1. am-InGaZnO4, O atom (bonded to 2 Ga and 2 Zn; 3.25 Å from the defect) at interstitial H (charge -1; as a hydroxyl; nearest metals Ga at 2.3 Å, Ga at 2.4 Å, Ga at 2.7 Å, Zn at 2.7 Å and Zn at 2.7 Å): r2SCAN (remark: not checked against measurements; a learned potential made the glass; the structure isn't a minimum in HSE06; it may ionize in a larger cell; metals trap two of the electrons, and in HSE06 such forms are almost never as stable as charge +1; includes a lasting rearrangement of the glass; without the cell's charged background, about 0.2 eV higher per unit of positive charge; with the core hole its sign may differ) O 1s binding energy shift in the initial-state approximation, relative to the O mean in the pristine film -0.10 eV, O 1s BE shift (initial state only, same atom, defective minus pristine) -0.35 eV